First-principles data

At the WC level, Pd9Al2Cd [P-3m1] (on the lattice of Pd9CdIn2) shows a DOS within ~0.4 eV of EF of 0.872 states/eV per atom. At the PBEsol level, ScV₃O₆ [R3] shows a DOS within ~0.4 eV of EF of 0.639 states/eV per atom, a spin polarisation in the vicinity of the Fermi level of 79.09 %, a GH of 70.44 GPa, a Young's modulus (Voigt–Reuss–Hill average) of 191.4 GPa, a maximum zone-centre vibrational frequency of the computational cell of 568.1 cm⁻¹ and a largest single-site spin moment (m_max) of 1.602 μB. At the HSE03 level, Zr2GaC [C2/m] shows a DOS within ~0.4 eV of EF of 0.298 states/eV per atom. According to optB88-vdW, WFe2ScN [P4/mmm] has a DOS within ~0.4 eV of EF of 0.837 states/eV per atom and a largest single-site spin moment (m_max) of 1.727 μB. At the r²SCAN level, Zr₂Al [Amm2] shows a DOS within ~0.4 eV of EF of 0.728 states/eV per atom. According to WC, BaMg₂Ag₃ [P6/mmm] has a DOS within ~0.4 eV of EF of 0.485 states/eV per atom and a maximum zone-centre vibrational frequency of the computational cell of 266.8 cm⁻¹. At the LDA level, La₂Se [Cmc2₁] shows a DOS within ~0.4 eV of EF of 1.306 states/eV per atom. At the r²SCAN level, HfSe [P6₃/mmc] shows a DOS within ~0.4 eV of EF of 0.294 states/eV per atom. At the PBEsol level, Rb2N2F [C2/m] shows a DOS within ~0.4 eV of EF of 0.404 states/eV per atom and a maximum zone-centre vibrational frequency of the computational cell of 1905 cm⁻¹. At the HSE06 level, Ti2WNi [Immm] shows a DOS within ~0.4 eV of EF of 0.401 states/eV per atom. At the PBEsol+SOC level, Mg₅Y [P2/m] shows a DOS within ~0.4 eV of EF of 0.622 states/eV per atom. According to r2SCAN+SOC, Ta₆SeS [Pm-3] has a DOS within ~0.4 eV of EF of 0.435 states/eV per atom. At the optB88-vdW level, Sc2NiZn [Cmmm] shows a DOS within ~0.4 eV of EF of 0.737 states/eV per atom. According to PBEsol+D3(BJ), SbN₂SeS [C2/m] has a DOS within ~0.4 eV of EF of 0.305 states/eV per atom. At the PBEsol level, HfIr3 [Pm-3m] shows a DOS within ~0.4 eV of EF of 0.731 states/eV per atom and a maximum zone-centre vibrational frequency of the computational cell of 204.9 cm⁻¹. According to PBEsol, Mg₃Pb₄S₇ [R-3m] ([0001] axis strained uniaxially by +0.75%) has a DOS within ~0.4 eV of EF of 0.049 states/eV per atom, an E_strained − E_unstrained of 0.312 meV atom⁻¹ and a σ_uniaxial (tensile > 0) of 0.596 GPa. At the r²SCAN level, Sc₃CoNiZn [I4/mmm] (remark: doubtful: the cells may be in different spin or electronic states, so their differences needn't come from the stated change) shows a DOS within ~0.4 eV of EF of 0.629 states/eV per atom, a maximum zone-centre vibrational frequency of the computational cell of 278.3 cm⁻¹ and a Sc₃Co₂Zn–Sc₃Ni₂Zn mixing energy (P4/mmm endmembers as reference) of 40.96 meV atom⁻¹. According to AM05, Zr2CrN [P-3m1] has a DOS within ~0.4 eV of EF of 0.682 states/eV per atom and a largest single-site spin moment (m_max) of 2.284 μB. According to r²SCAN, V₂MoCo₉ [P-3m1] has a DOS within ~0.4 eV of EF of 0.811 states/eV per atom, a maximum zone-centre vibrational frequency of the computational cell of 317.6 cm⁻¹ and a VCo₃–MoCo₃ mixing energy (Pm-3m endmembers as reference) of 7.778 meV atom⁻¹. At the PBEsol+SOC level, TiMnAl₂ [P4/mmm] shows a DOS within ~0.4 eV of EF of 0.751 states/eV per atom, a largest single-site spin moment (m_max) of 2.253 μB and a magnitude of the largest atomic orbital magnetic moment of 0.024 μB. At the PBEsol+SOC level, Hf₂ZrTa₃Fe₆ [Cmmm] shows a DOS within ~0.4 eV of EF of 0.770 states/eV per atom, a largest single-site spin moment (m_max) of 0.775 μB and a magnitude of the largest atomic orbital magnetic moment of 0.027 μB. At the r²SCAN level, MgAgF₄ [I4/mcm] shows a DOS within ~0.4 eV of EF of 0.411 states/eV per atom. According to optB88-vdW, SrCaY₂Au₄Zn₄ [C2/m] has a DOS within ~0.4 eV of EF of 0.621 states/eV per atom. According to LAK, Yb₂AgPtSb₂ [P-4m2] (remark: doubtful) has a DOS within ~0.4 eV of EF of 0.405 states/eV per atom. According to HSE06, FeMnPt₃Ni₄ [Imm2] has a DOS within ~0.4 eV of EF of 0.317 states/eV per atom, a spin polarisation in the vicinity of the Fermi level of -29.98 % and a largest single-site spin moment (m_max) of 4.213 μB. At the HSE06 level, HfGeSe₄ [I4₁/a] ([100] axis strained uniaxially by -1.2%) shows a DOS within ~0.4 eV of EF of 0.119 states/eV per atom, an E_strained − E_unstrained of 1.207 meV atom⁻¹ and a σ_uniaxial (tensile > 0) of -1.444 GPa. According to LDA, NiPdO₂ [I4₁22] has a DOS within ~0.4 eV of EF of 0.478 states/eV per atom. At the r²SCAN level, Mg₂TiAl [F222] shows a DOS within ~0.4 eV of EF of 0.750 states/eV per atom, a spin polarisation in the vicinity of the Fermi level of 19.84 %, a maximum zone-centre vibrational frequency of the computational cell of 305.1 cm⁻¹ and a Ti₃Al–Mg₃Al mixing energy (I4/mmm endmembers as reference) of 113.6 meV atom⁻¹. At the r2SCAN-L level, La₂Ir₂Ni [C2/m] shows a DOS within ~0.4 eV of EF of 0.646 states/eV per atom. According to r²SCAN, Zn₃CdS₄ [Pm-3m] has a DOS within ~0.4 eV of EF of 0.130 states/eV per atom and a maximum zone-centre vibrational frequency of the computational cell of 315.3 cm⁻¹. According to PBEsol, InBiSbTe [P-1] has a DOS within ~0.4 eV of EF of 0.358 states/eV per atom and an InSb₂Te–InBi₂Te mixing energy (P-1 endmembers as reference) of -10.73 meV atom⁻¹. According to LDA, TiSn3S6Te2 [P3m1] has a DOS within ~0.4 eV of EF of 0.286 states/eV per atom.